Calculated properties

According to HSE06+D3, monoclinic Cu₃Be₂I₇ in C2 (without spin polarization) has a volume of 28 Å³/atom.

At the DFT (r2SCAN) level, cubic Cs₂RbYF₆ in Fm3̄m shows a crystal density of 4.09 g/cm³, an E_compound − E_competing phases of -2 meV/atom and an atomization energy per atom of 4.72 eV per atom.